First-principles data

r2SCAN+rVV10//rev-vdW-DF2 predicts that the reaction cyclo[CCHCHCHCHCH]* → cyclo[CCCHCHCHCH]* + H* on Si-terminated TiSi(210) (axes b < c < a) (remark: not checked against measurements) has a reaction energy relative to isolated adsorbed species, without coadsorbate interactions of 0.41 eV.
r2SCAN+rVV10 predicts that diffusion of the Sc self-interstitial along the coincidence interface of Al3Sc(111) with two sheets of graphene (matched at 3:16 surface cells, rotated by 30°, graphene strained by 1.8% and 1.8%) (remark: the same calculation in r2SCAN missed its lab check; an idealized interface; the defect's lowest form includes an antisite, and might come apart; a path might leave an antisite behind) has a lowest-direction migration energy relative to bulk of 0.12 eV and a migration barrier in the easiest direction minus the bulk's, plus the segregation energy of -4.02 eV.
r2SCAN+rVV10//rev-vdW-DF2 predicts that the reaction CH2CH* → C2H2* + H* on Ru(10-11) (remark: the same calculation in rev-vdW-DF2 missed its lab check) has a forward barrier Ea,fwd, referenced to the adsorbed reactant of 0.10 eV.
DFT (r2SCAN) predicts that an O atom (bonded to 3 In and 1 Zn; to 2 In and 1 Zn without the defect; 3.49 Å from the defect) at interstitial H (charge +1; as a hydroxyl; nearest metals In at 2.6 Å, In at 2.6 Å, In at 2.7 Å, In at 2.8 Å and In at 2.8 Å) in amorphous oxide of In and Zn in the atomic ratio 1:1 (remark: not checked against measurements; a learned potential made the glass; includes a lasting rearrangement of the glass; without the cell's charged background, about 0.2 eV higher per unit of positive charge; with the core hole its sign may differ) has an initial-state oxygen 1s core-electron binding energy minus its mean value in the film without defects of 0.00 eV and an initial-state O 1s core-level shift (CLS) from the same atom's binding energy in the pristine structure of 0.17 eV.
hybrid DFT (HSE06) gives interstitial H near SiO2 on Si-strained Si0.75Ge0.25(001) (5.6 Å from interface 1 in a-SiO2, bonded to 1 O for q = +1 and to 1 Si for q = -1) (remark: one site in one model; a metastable level; its depth differs with its charge; this method missed its lab check) a (0/-1) charge transition level above the VBM of Si0.75Ge0.25 of 0.05 eV, a distance below the Si0.75Ge0.25 CBM of the Fermi level at which charge states 0 and -1 have equal formation energy of 0.86 eV, a thermodynamic transition level ε(0/-1) relative to the valence band maximum of amorphous SiO2 of 4.12 eV and a thermodynamic transition level (0/-1), energy below the conduction band minimum of amorphous SiO2 of 3.35 eV.
harmonic transition-state theory on RPBE//rev-vdW-DF2 gives the reaction MoO(NH)Cl* → MoOCl* + NH* on Mo/N-terminated β-Mo2N(001) a log10(kf/s⁻¹) at 200 °C of 2.6, a log10(kf/s⁻¹) at 300 °C of 4.4, a log10(kf/s⁻¹) at 400 °C of 5.6 and a log10 of the backward rate constant in site⁻¹ s⁻¹ at 300 °C and unit coverages of 2.1.
RPBE on r2SCAN geometries gives Co on Ti's site in Ti5Si3 in P63/mcm (the lowest of the inequivalent sites, rich limits set by the pure elements or spontaneous vacancies, ignoring other compounds) (remark: not checked against measurements) a solution energy of Co under Ti-rich conditions, relative to bulk Co of 0.81 eV and a solution energy of Co under Si-rich conditions, relative to bulk Co of -0.39 eV.
DFT (PBEsol) gives TiO2 (rutile) ((100) film strained 25% of the way to the lattice of RhO2, space group Pnn2, the ideal rutile cell's axes, single domain at 0 K and fixed strain) (remark: the same calculation in r2SCAN+rVV10 missed its lab check; functionals disagree on whether it's polar; the cell is polar, so this may be a frozen ferroelectric's response; undoped rutile TiO2 comes out much too soft) an average static dielectric constant of 394, a static dielectric constant εs normal to the film plane of 339, an εa(0) of 339, a b-axis static dielectric constant of 308 and a c-axis static κ of 530.
r2SCAN+rVV10 gives the etch step (*Si)(*SiH)SiF2 + HCl(g) → (*SiH)SiClF2 + *SiH (HCl breaking the Si-Si back bond; once the site has reacted with 1 HF) on Si(110) with a single hydrogen atom chemisorbed on each first-layer silicon atom (in-plane cell area of 1.25 nm²) (remark: its k-points omit Γ, so the gap may be too wide) a highest occupied orbital energy of the initial slab on the absolute vacuum scale of -5.50 eV and a position of the slab's lowest empty level prior to reaction, with the vacuum level set to zero of -3.45 eV.
HSE06-D3(BJ)//r2SCAN+rVV10 gives the reaction O-H* + PCl3 → O-PCl2* + HCl on dried non-crystalline SiO2 featuring exposed, strained Si sites and free OH groups at an areal density of 1.4 nm⁻² (supercell area of 1.45 nm²) (remark: not checked against measurements; one patch of a glass that a learned potential made; the slab has a lower form) an energy of the adsorbed products relative to the separated reactants of -0.74 eV, a ΔE_rxn (separated reactants → separated products) of -0.50 eV and an energy of desorption of the volatile product of 0.25 eV.
DFT (PBEsol) gives a graphene-supported single Ir adatom (adsorption only, no surface reaction) (remark: the same calculation in r2SCAN+rVV10 missed its lab check) an E_bind vs. free atom (> 0 if bound) of 1.82 eV.
DD-r2SCAN predicts that a substitutional F impurity at the O site in sinoite (Si2N2O) (charge-state-specific ground-state geometry) (remark: not checked against measurements) has an algebraically smallest eigenvalue of Pij, the elastic dipole tensor, in the -1 charge state with EF at the valence-band edge (positive if the crystal expands) of -10.7 eV, a middle principal elastic dipole moment at charge -1, Fermi level at VBM (sign convention: positive expands the crystal) of -1.8 eV and a maximum eigenvalue of the elastic dipole tensor Pij for q = -1 and EF = E_VBM (positive = expansive) of 1.6 eV.
DFT (r2SCAN) predicts that a native Si interstitial in 4H-SiC (total spin moment of 1 μB in the -1 charge state and 0 μB in the -2 charge state) (remark: one charge is never the lowest (negative U); this method missed its lab check) has an E(2−/−) - E_VBM of 2.48 eV and an E_CBM - E(2−/−) of 0.13 eV.
r2SCAN+rVV10 gives a freestanding Ga2O3 membrane with (100) faces and 6 cation layers, taken from the β polymorph (C2/m) (indexed on a 12.2 × 3.0 × 5.8 Å cell, 2×1 cell, with 2 × (O replaced by 2 F) on each face per 35 Å² cell) (remark: not checked against measurements; the k-mesh can miss a band edge) an ionisation energy (mean of both faces) of 9.41 eV, an electron affinity E_vac − EC (avg. of both sides) of 6.28 eV and a computed electronic band gap (counting any surface states) of 3.12 eV.
r2SCAN+rVV10 predicts that an unsupported (010) nanosheet comprising 6 cationic layers of orthorhombic Pca21-ZrO2 (c as the polar axis, uptake of 4 H2O per surface in a 27 Å² cell) (remark: not checked against measurements; some molecules are loosely bound and turn easily; sensitive to the arrangement of H) has an average bond distance in metal layer 1 counting from the face with the higher vacuum energy of 2.142 Å, an average bond distance in metal layer 2 counting from the face with the higher vacuum energy of 2.149 Å, an average bond distance in metal layer 3 counting from the face with the higher vacuum energy of 2.148 Å, an average bond distance in metal layer 4 counting from the face with the higher vacuum energy of 2.142 Å, an average bond distance in metal layer 5 counting from the face with the higher vacuum energy of 2.129 Å and an average bond distance in metal layer 6 counting from the face with the higher vacuum energy of 2.205 Å.
B2GP-PLYP-D3(BJ)//ωB97X-D3(BJ) predicts that the gas-phase dissociative ionization e⁻ + SnMe3(dmae) → SnMe2(dmae) + CH3⁺ + 2 e⁻ (dmae: 2-dimethylaminoethoxo) (remark: not checked against measurements) has a thermochemical onset at 0 K of 12.50 eV.
DFT (r2SCAN) gives an O atom (bonded to 2 In, 1 Ga and 1 Zn; 2.51 Å from the defect) at an O vacancy (charge 0; the missing O was bonded to 3 In and 1 Zn; nearest metals Zn at 1.5 Å, In at 2.0 Å, In at 2.4 Å, In at 2.7 Å and In at 3.4 Å) in amorphous In-Ga-Zn oxide (In:Ga:Zn = 3:1:2) (remark: such values missed their lab check; a learned potential made the glass; includes a lasting rearrangement of the glass) a C_Q(¹⁷O) of 3.42 MHz and an asymmetry parameter η of the electric field gradient tensor of 0.60.
rev-vdW-DF2 predicts that MoOI2 adsorbed on Si-terminated hexagonal MoSi2(10-11) (remark: this method missed its lab check on binding energies) has a ΔG_ads (harmonic approximation, 200 °C, 10 Pa) of -3.15 eV, a ΔG_ads (harmonic approximation, 300 °C, 10 Pa) of -2.84 eV and a ΔG_ads (harmonic approximation, 400 °C, 10 Pa) of -2.53 eV.
r2SCAN+rVV10 predicts that a single Cu adatom on Cu(100) with the in-plane lattice expanded by 3% in both directions has a minimum adatom–Cu distance at the TS of the lowest-barrier hop of 2.28 Å, an elevation above the unadsorbed surface's outermost atom at the activated state of the easiest hop of 1.76 Å, a Bader charge at the transition state for the most favourable hop of 0.00 e and a magnitude of the adatom's Hirshfeld spin moment at the transition state of the lowest-barrier hop of 0.00 μ_B.
rev-vdW-DF2 on r2SCAN+rVV10 geometries gives one Cl2 molecule in porous organosilica glass (SiCOH) with Me/Si = 2/3 (simulation cell: Si27C18O45H54) (most stable site in a single supercell, center 2.5 Å from the nearest unperturbed host atom, shortest guest–host distance d(Cl–H) = 2.86 Å) (remark: not checked against measurements; the glass is a bond-switching model; for the intact gas, which may also react with the glass) a dissolution energy (referenced to the free gas, negative if favorable) of -0.47 eV.
rev-vdW-DF2//r2SCAN+rVV10 predicts that EtOH adsorbed on AlN(0001), with NH2 on three in four of the top Al atoms and NH3 on the rest (undissociated, 1.00 molecules/nm²) (remark: not checked against measurements; the slab has an unscreened polarization field) has an E_ads (negative for stable adsorption) of -0.42 eV.
ωB97M-V//ωB97X-D3(BJ) gives the gas-phase dissociative ionization e⁻ + ScCl2(OMe) → ScCl(OMe)⁺ + Cl + 2 e⁻ (remark: not checked against measurements) a thermochemical onset at 0 K of 11.59 eV.
PBEsol ΔSCF on HSE06 geometries gives a Hf atom (bonded to 5 O at 2.01 to 2.11 Å; 3.6 Å into the amorphous HfO2 from the interface) in a stack of Si(001)–HfO2 interface (remark: atoms' shifts narrowly missed their lab check; one small model of the interface; a final state kept from drawing electrons into an empty level; the frozen core made Hf's shifts 21% too large in test molecules) a Hf 4f BE shift (reference: mean peak position inside the amorphous HfO2 film) of 0.35 eV, an initial-state contribution to the Hf 4f core-level shift relative to the mean line inside the amorphous HfO2 of 0.37 eV and a Hf 4f binding-energy shift due to final-state effects (reference: average line inside the amorphous HfO2 film) of -0.02 eV.
CCSD(T)//PBE0-D3(BJ) predicts that the gas-phase reaction Hf(vinyl)Cl3 → HfHCl3 + C2H2 (remark: not checked against measurements) has an enthalpy change of the reaction at 298 K of 187.2 kJ mol⁻¹.
ωB97X-D3(BJ) predicts that gaseous BH2(CO)⁺ (singlet, cation of: carbonyldihydridoboron) has a distance from central B to ligand H of 1.181 Å, a B–C distance of 1.640 Å, a bond angle ∠(C–B–H) of 114 deg and a H–B–H interatomic angle of 133 deg.
ωB97X-D3(BJ) gives CuCl + HCOOH → Cu(HCOO) + HCl (gas-phase protonolysis) a Cu–O internuclear separation for the new bond in the first-listed product of 2.08 Å, a Mayer's bond order for the new copper-oxygen bond in the first-listed product of 0.78, a partial atomic charge (Hirshfeld) on Cu in product 1 of 0.48 e, a new H–Cl bond length in the second product of 1.28 Å and a Mayer bond index for the H-Cl bond formed in the second product of 0.99.
r2SCAN+rVV10//PBE0-D3(BJ) gives the gas-phase reaction Al(CH3CH(CH2)CH3)2(CH2CHCH2) → Al(CH3CH(CH2)CH3)2 + CH2CHCH2 (remark: not checked against measurements) a molar reaction enthalpy at 298 K of 268.7 kJ mol⁻¹.
DFT (PBEsol) predicts that a monolayer of NbOCl2 isostructural with NbOI2 (biaxially strained by +1%, homogeneous polarization reversal with the lattice clamped) (remark: not checked against measurements) has a switching barrier of 43.04 meV per 8-atom cell.
ωB97M-V//r2SCAN+rVV10 predicts that the reaction C2H5S* + H2 → EtSH + H* at a full inhibitor layer of ethanethiol (bound by EtSH + OH* → C2H5S* + H2O; 4.5 per nm²) on amorphous Al2O3 with 7.2 OH/nm² (supercell area of 1.11 nm²) (remark: r2SCAN+rVV10 missed its lab check on layers' densities and losses; one patch of a glass that a learned potential made; the slab has a lower form) has an energy of the adsorbed products relative to the separated reactants of 0.56 eV, a ΔE_rxn (separated reactants → separated products) of 1.33 eV and an energy of desorption of the volatile product of 0.76 eV.
hybrid DFT (HSE06) predicts that a Zn atom (bonded to 4 O at 1.96 to 2.00 Å and 1 Ag at 2.59 Å; bonded to the added Ag; 2.7 Å into the amorphous In3GaZn2O8 from the interface) at interstitial Ag (charge +1; 0.5 Å into the amorphous In3GaZn2O8 from the interface) in a stack of a-HfO2/a-In3GaZn2O8 stack (remark: one small model of the interface; includes a wider rearrangement of the stack; atoms move off their sites) has an IAO atomic charge of zinc in the electronic ground state of 1.51 e.
r2SCAN ΔSCF on HSE06 geometries gives an O atom (bonded to 2 Al at 1.75 to 2.05 Å and 1 Zr at 2.00 Å; 2.5 Å from the defect's centre; 0.5 Å into the amorphous Al2O3 from the interface) at an O vacancy (charge 0; 0.6 Å into the amorphous ZrO2 from the interface) in a stack of a-ZrO2/a-Al2O3 stack (remark: atoms' shifts narrowly missed their lab check; one small model of the interface) an EB(O 1s, with defect) − EB(O 1s, same atom without defect) of -0.01 eV.
DFT (PBEsol) predicts that anatase TiO2 with 1 Sn for Ti in 8 formula units ((001) film at +2% biaxial strain, space group P2, the ideal anatase cell's axes a ≤ b, single domain at 0 K and fixed strain) (remark: the same calculation in r2SCAN+rVV10 missed its lab check; functionals disagree on whether it's polar; the cell is polar, so this may be a frozen ferroelectric's response) has a minimum principal static relative permittivity of 26.7, an intermediate principal component of the diagonalized static dielectric tensor of 117 and a largest principal static dielectric constant of 129.